Calculated properties

Within rev-vdW-DF2//r2SCAN+rVV10, an inhibitor layer of butylamine (bound by BuNH2 → C4H10N* + ½ H2) on clean Mo(110) (1.54 nm² cell) (remark: r2SCAN+rVV10 missed its lab check on layers' densities and losses) is found to have a reaction energy per added molecule from 3.9 to 4.6 per nm² of -1.49 eV, a reaction energy per added molecule from 4.6 to 5.2 per nm² of -0.94 eV, a reaction energy per added molecule from 5.2 to 5.9 per nm² of -1.16 eV and a reaction energy per added molecule from 5.9 to 6.5 per nm² of 0.32 eV.
The reaction Si2H6 → SiH3* + SiH3* on bare Si0.5Ge0.5(100), with buckled dimers (p(2×2)) (1.22 nm² cell) was studied in optB88-vdW//r2SCAN+rVV10 (remark: not checked against measurements; one random arrangement of the alloy), where its reaction energy before product desorption, relative to the separated reactants equals -1.94 eV.
Within HSE06+D3(BJ)//r2SCAN+rVV10, Ag_6 cluster on Si(111):H with each top-layer Si atom bonded to one H (unreacted with the surface) (remark: the same calculation in r2SCAN+rVV10 missed its lab check; a larger cell may hold a lower, longer shape; rests on an intact structure that is metastable against reacting with the surface) is found to have an energy of the heaped or upright form less the flat-lying form of -0.09 eV.
Within r²SCAN, interstitial hydrogen diffusion in cubic TaC (Fm-3m) (at the highest saddle for diffusion in three dimensions, H next to 1 C and 3 Ta) is found to have a Bader charge on H of -0.30 e and a volume of the H atom's Bader basin of 2.8 Å^3.
Within HSE06 on r2SCAN geometries, an O atom (of a hydroxyl; neighbours Ga at 2.02 Å (which has 5 O), Zn at 2.19 Å (5 O), In at 2.34 Å (4 O); H at 0.973 Å; 0.97 Å from the defect) at interstitial H (charge -1; as a hydroxyl; nearest metals Zn at 2.6 Å, Ga at 2.6 Å, In at 2.8 Å, Ga at 2.9 Å and Zn at 3.3 Å) in In-Ga-Zn oxide (amorphous, 3:2:1 metal atomic ratio) (remark: such values missed their lab check; a learned potential made the glass; metals trap two of the electrons, and in HSE06 such forms are almost never as stable as charge +1; includes a lasting rearrangement of the glass) is found to have a C_Q (e²qQ/h) of ¹⁷O of -6.22 MHz and an EFG asymmetry parameter η of 0.16.
Within PBEsol, substitutional gold on the aluminum site in wurtzite AlN (P6_3mc) (charge -2) (remark: from a small supercell, whose images affect the defect strongly; rough, as an atom is too loosely held to be harmonic) is found to have a bond-stretching force constant k between Au and its nearest N neighbor of 4.9 eV/Å² and a bond-stretching force constant between gold and each of its 2nd to 4th closest nitrogen atoms of 4.3 eV/Å².
Within B2GP-PLYP-D3(BJ)//ωB97X-D3(BJ), the gas-phase electron-impact dissociative ionization e + SnH2F2 → SnH2F⁺ + F + 2e (remark: not checked against measurements) is found to have a thermochemical threshold at 0 K of 13.07 eV.
An ordered monolayer of the thiol C6HF5S (R-SH → RS* + H*, R = pentafluorophenyl, H* on a surface anion) on bare monoclinic HfO2(-111) substrate (2.29 molecules per nm², 1 per cell) was studied in optB88-vdW on rev-vdW-DF2 geometries (remark: not checked against measurements), where its SAM formation energy per molecule vs the unfunctionalized surface and gas-phase precursor (negative if exothermic) equals -2.27 eV.